Calculated properties

| Formula | System | Method | Remark | Thermodynamic transition level ε(-3/-4) relative to the 4H-SiC valence band maximum [eV] |
|---|---|---|---|---|
| a Si vacancy near the interface of SiO2 on the polar faces of 4H-SiC | 0.7 Å into the 4H-SiC from interface 1, the Si face, (0001), of 4H-SiC against SiO2 | TASK | one site in one model; one charge is only metastable; the same calculation in HSE06 missed its lab check | 3.09 |